First-principles data

Sc2Ge2Te5 in P-3m1, -4.5% uniaxial strain along [1-100], other dimensions held / B3LYP / computed lowest direct bandgap: 1.343 eV